## CaMoF6 in R-3
GW (G0W0 from r2SCAN) results
magnitude of the valence-band-edge exchange splitting: 4.41 eV
spectral weight of the quasiparticle peak at the VBM: 0.71
renormalisation factor Z at the conduction-band minimum: 0.70